## magnesium niobium germanide (MgNbGe) (P4/nmm, tetragonal)
r2SCAN meta-GGA results
Nb quadrupolar coupling magnitude: 23.1 MHz
highest NQR transition frequency for Nb: 3.85 MHz
germanium electric field gradient (Vzz): -2.91 ×10²¹ V/m²
Ge-site field-gradient asymmetry parameter: 0.00
Ge quadrupolar coupling magnitude: 13.8 MHz
highest NQR transition frequency for Ge: 2.30 MHz

## magnesium manganese oxide (Mg₃MnO₄) (I4/mmm, tetragonal)
r2SCAN+U results
basal-plane hole effective mass: 1.5 m0

## calcium silicide (Ca₅Si₇) (P6̄2m, hexagonal)
r2SCAN meta-GGA results
average partial charge on calcium by Bader partitioning: 1.34 e
average partial charge on silicon by Bader partitioning: -0.96 e

## HfZnAl2 (P4/mmm)
r2SCAN meta-GGA results
C11: 228 GPa
C12: 65.3 GPa
C13: 58.5 GPa
C33: 225 GPa
C44: 86.6 GPa
C66: 95.1 GPa

## potassium copper rhodium fluoride (K₃Cu₂RhF₉) (P3̄m1, trigonal)
HSE06 hybrid DFT results
largest absolute integrated magnetization in any Cu atomic sphere: 0.56 μ_B
largest absolute integrated magnetization in any Rh atomic sphere: 0.23 μ_B

## SrCuGa₂ intermetallic (Cmcm, orthorhombic)
r2SCAN meta-GGA results
Cu 3d PDOS per atom integrated over occupied states: 9.7
centre of gravity of the occupied Cu 3d states with respect to the Fermi energy: -3.50 eV
Ga 4s PDOS per atom integrated over occupied states: 1.3
centre of gravity of the occupied Ga 4s states with respect to the Fermi energy: -6.14 eV
Ga 4p PDOS per atom integrated over occupied states: 2.6
centre of gravity of the occupied Ga 4p states with respect to the Fermi energy: -2.64 eV

## TmMoO4F (P21/c)
r2SCAN meta-GGA results
electron effective mass me* along the a direction: 2.6 m0
conduction-band effective mass normal to the (001) plane: 3.5 m0
conduction-band effective mass along b: 16 m0

## sodium manganese scandium sulfide (Na₂MnSc₂S₆) (C2/m, monoclinic)
r2SCAN meta-GGA results
volume per atom: 20.8 A^3/atom

## Sc₃Ti intermetallic (P6₃/mmc, hexagonal)
r2SCAN meta-GGA results
CIELAB lightness: 79
CIELAB a*: 1
b* coordinate in CIELAB colour space: -2
CIELAB chroma C*: 2

## Gd₂ThMg intermetallic (P4/mmm, tetragonal)
r2SCAN meta-GGA results
net spin moment: 0.00 μB per atom

## copper chromium selenide (Cu₄CrSe₄) (I4̄2m, tetragonal)
r2SCAN meta-GGA results
C11: 91.8 GPa
C12: 50.9 GPa
C13: 55.7 GPa
C33: 97.7 GPa
C44: 29.6 GPa
C66: 36.9 GPa

## FePd₂Ag intermetallic (P4/mmm, tetragonal)
r2SCAN meta-GGA results
C11: 215 GPa
C12: 100 GPa
C13: 136 GPa
C33: 178 GPa
C44: 75.3 GPa
C66: 50.7 GPa

## MgMnSe2 (R3m)
r2SCAN+rVV10 shifted to the HSE06 gap results
E_onset (direct absorption, α = 1/μm): 3.28 eV
calculated energy difference ΔE (absorption onset minus band gap): 0.09 eV
E_onset (direct absorption, α = 10/μm): 3.71 eV
direct-transition absorption coefficient α(589 nm): 0.00 per μm
ideal solar conversion efficiency of a 0.5 micron thick PV cell without phonon-assisted absorption: 2.3 %

## BaAu2SiS4 (I222)
r2SCAN+rVV10 results
sulfur electric field gradient (Vzz): -10.7 ×10²¹ V/m²
S-site field-gradient asymmetry parameter: 0.71
S quadrupolar coupling magnitude: 18.0 MHz
highest NQR transition frequency for S: 9.71 MHz

## Cs₂NaAlBi₂ intermetallic (Ibam, orthorhombic)
r2SCAN+rVV10 results
ΔHf: -0.53 eV atom⁻¹

## europium lutetium fluoride (EuLu₂F₈) (C2/m, monoclinic)
r2SCAN meta-GGA results
magnetization: 0.58 T